Calculated properties

formula & system & method & remark & result \\
\hline
bare W(110) & reaction Mo(NtBu)2(NMe2)2 → Mo(NtBu)(NMe2)2* + NtBu* (Mo(NtBu)2(NMe2)2 = bis(tert-butylimido)bis(dimethylamido)molybdenum) at a full inhibitor layer of butanal (bound by butanal → C4H7O* + ½ H2; 4.0 per nm²), less one molecule per cell,, 1.48 nm² cell & optB88-vdW//r²SCAN+rVV10 & not checked against measurements; a product has no bond to the surface, and might desorb & reaction energy (from the separated reactants to the adsorbed products) 0.03 eV \\
non-polar orthorhombic (Pbcn) HfO2 with Si on 6.25% of the cation sites & clamped to the polar phase's (001) plane at -1% biaxial strain, in its own lowest orientation, one quasi-random Hf30Si2O64 cell & r²SCAN+rVV10 & - & volume per cation site 35.78 Å³; mean in-plane stress (positive if tensile) 5.5 GPa \\